Compound; System; Functional; Remark; Result
amorphous Al2O3 surface bearing 7.2 OH groups per nm²; "reaction O-H* + MoO2Cl2 → O-MoO2Cl* + HCl at a full inhibitor layer of CF3COOH (bound by CF3COOH + OH* → C2O2F3* + H2O; 3.6 per nm²), less one molecule per cell,, supercell area of 1.11 nm²"; rev-vdW-DF2//r2SCAN+rVV10; "not checked against measurements; one patch of a glass that a learned potential made; the slab has a lower form"; "ETS relative to the separated reactants -0.03 eV; transition-state energy relative to the adsorbed state 0.89 eV; energy of the adsorbed products relative to the separated reactants -0.37 eV; E(separated products) − E(separated reactants) -0.03 eV"
Co (0001), bare; "reaction CoCp2 → C10H9Co* + H* (by C-H scission; CoCp2 = bis(cyclopentadienyl)cobalt) at a full inhibitor layer of (dimethylamino)trimethylsilane (bound by SiMe3(NMe2) → SiC5H14N* + ½ H2; 2.0 per nm²), less one molecule per cell,, supercell area of 1.47 nm²"; rev-vdW-DF2//r2SCAN+rVV10; "not checked against measurements; its electronic state is in doubt"; "ETS relative to the separated reactants -0.85 eV; transition-state energy relative to the adsorbed state 0.30 eV; shift of the transition-state energy by the inhibitor, inhibited less uninhibited surface, each at its best site 0.20 eV; energy of the adsorbed products relative to the separated reactants -1.59 eV"
clean TiN (100) facet; "reaction Ru(EtCp)(dmpd) → Ru(EtCp)* + dmpd* (Ru(EtCp)(dmpd) = (2,4-dimethylpentadienyl)(ethylcyclopentadienyl)ruthenium) at a full inhibitor layer of ethanol (bound by EtOH → C2H5O* + ½ H2; 6.7 per nm²), supercell area of 1.78 nm²"; rev-vdW-DF2//r2SCAN+rVV10; "not checked against measurements; a surface atom is drawn up, over an unknown barrier; from a constrained structure, not a true saddle"; "ETS relative to the separated reactants 7.11 eV; transition-state energy relative to the adsorbed state 7.59 eV; shift of the transition-state energy by the inhibitor, inhibited less uninhibited surface, each at its best site 6.74 eV"
Cu (111), bare; "reaction [C4H9S]* + Hf(NMe2)4 → NMe2* + [C4H9S]Hf(NMe2)3 (Hf(NMe2)4 = tetrakis(dimethylamido)hafnium) at a full inhibitor layer of butanethiol (bound by BuSH → C4H9S* + ½ H2; 6.1 per nm²), supercell area of 1.48 nm²"; r2SCAN+rVV10; "not checked against measurements; a surface atom is drawn up, over an unknown barrier; an inhibitor lifts off the surface, over an unknown barrier; includes a rearrangement of the surface; the top may be a constrained point on the way into the layer"; ETS relative to the separated reactants 2.97 eV
Ru (0001), bare; "reaction [C2H3O2]* + Ru(EtCp)2 → EtCp* + [C2H3O2]Ru(EtCp)* (Ru(EtCp)2 = bis(ethylcyclopentadienyl)ruthenium) at a full inhibitor layer of acetic acid (bound by AcOH → C2H3O2* + ½ H2; 7.6 per nm²), supercell area of 1.57 nm²"; optB88-vdW//r2SCAN+rVV10; "not checked against measurements; from a constrained structure, not a true saddle; its electronic state is in doubt"; "ETS relative to the separated reactants 7.49 eV; transition-state energy relative to the adsorbed state 8.12 eV"
methylated amorphous SiO2 with 2.8 Si-CH3/nm² and 1.4 OH/nm² (model of SiOCH); "reaction O-H* + HfCl4 → O-HfCl3* + HCl at a full inhibitor layer of acetic acid (bound by AcOH + OH* → C2H3O2* + H2O; 0.7 per nm²), supercell area of 1.45 nm²"; optB88-vdW//r2SCAN+rVV10; "not checked against measurements; one patch of a glass that a learned potential made; the slab may have a lower form"; "ETS relative to the separated reactants 0.11 eV; transition-state energy relative to the adsorbed state 1.20 eV; shift of the transition-state energy by the inhibitor, inhibited less uninhibited surface, each at its best site 0.50 eV; energy of the adsorbed products relative to the separated reactants -0.11 eV; E(separated products) − E(separated reactants) 0.17 eV"
amorphous HfO2 surface bearing 6.7 OH groups per nm²; "reaction HfCl4 → HfCl3* + Cl* at a full inhibitor layer of butanethiol (bound by BuSH + OH* → C4H9S* + H2O; 3.3 per nm²), less one molecule per cell,, supercell area of 1.19 nm²"; ωB97M-V//r2SCAN+rVV10; "not checked against measurements; one patch of a glass that a learned potential made"; "ETS relative to the separated reactants -1.22 eV; transition-state energy relative to the adsorbed state 0.57 eV; shift of the transition-state energy by the inhibitor, inhibited less uninhibited surface, each at its best site 1.32 eV; energy of the adsorbed products relative to the separated reactants -1.49 eV"
a-Si3N4 with 4.3 NH2/nm² and 4.3 NH/nm²; "reaction N-H* + Hf(NMe2)4 → N-Hf(NMe2)3* + HNMe2 (Hf(NMe2)4 = tetrakis(dimethylamido)hafnium) at a full inhibitor layer of butyltrihydroxysilane (bound by Si(nBu)(OH)3 + NH2* → SiC4H11O3* + NH3; 3.4 per nm²), less one molecule per cell,, supercell area of 1.16 nm²"; HSE06-D3(BJ)//r2SCAN+rVV10; "not checked against measurements; an unconfirmed saddle; its edge-sharing tetrahedra may be unusually reactive; one patch of a glass that a learned potential made; the reference layer relaxed to a lower form; the slab has a lower form"; "ETS relative to the separated reactants 0.29 eV; transition-state energy relative to the adsorbed state 1.57 eV; shift of the transition-state energy by the inhibitor, inhibited less uninhibited surface, each at its best site 1.22 eV"
Mo (110), bare; "reaction HfCl4 → HfCl3* + Cl* at a full inhibitor layer of ethanol (bound by EtOH → C2H5O* + ½ H2; 5.9 per nm²), less one molecule per cell,, supercell area of 1.54 nm²"; optB88-vdW//r2SCAN+rVV10; "not checked against measurements; from a constrained structure, not a true saddle; the inhibitors move aside, over an unknown barrier; the reference layer relaxed to a lower form; the top may be a constrained point on the way into the layer"; "ETS relative to the separated reactants 0.13 eV; shift of the transition-state energy by the inhibitor, inhibited less uninhibited surface, each at its best site 2.89 eV"
borosilicate glass with a 4:15 molar ratio of boron to silicon (model composition Si30B8O72); reaction B-O + HF → B-F + H-O of one molecule with one B-O bond, single site picked for low TS energy, d(B–O) = 1.37 Å, attacked B coordination 3 O, leaving O coordination 1 B + 1 Si, ∠B–O–Si = 125°; r2SCAN on r2SCAN+rVV10 geometries; "barely checked against measurements; the glass is a bond-switching model; probably about 0.2 eV too low, to judge by coupled cluster on molecules; the attacked bond doesn't fully break"; "transition-state energy relative to the gas-phase molecule and pristine glass 0.53 eV; Ea (from the molecule's lowest state next to the bond) 0.88 eV"
bare W(110); "reaction HfCp(NMe2)3 → C11H22HfN3* + H* (by C-H scission; HfCp(NMe2)3 = (cyclopentadienyl)tris(dimethylamido)hafnium) at a full inhibitor layer of diethyl sulfide (bound by Et2S → C2H5S* + C2H5*; 2.7 per nm²), less one molecule per cell,, 1.48 nm² cell"; optB88-vdW//r2SCAN+rVV10; "not checked against measurements; an unconfirmed saddle; the inhibitors move aside, over an unknown barrier"; "ETS relative to the separated reactants -0.81 eV; transition-state energy relative to the adsorbed state 0.38 eV; shift of the transition-state energy by the inhibitor, inhibited less uninhibited surface, each at its best site 1.71 eV"
hydroxylated monoclinic ZrO2(-111), with 4.5 bridging OH per nm²; "reaction O-[C3H9Si]* + MoO2Cl2 → O-MoO2Cl* + [C3H9Si]Cl at a full inhibitor layer of (dimethylamino)trimethylsilane (bound by SiMe3(NMe2) + H* → SiC3H9* + C2H7N; 3.0 per nm²), 1.33 nm² cell"; optB88-vdW//r2SCAN+rVV10; "not checked against measurements; the top may be a constrained point on the way into the layer"; ETS relative to the separated reactants 0.65 eV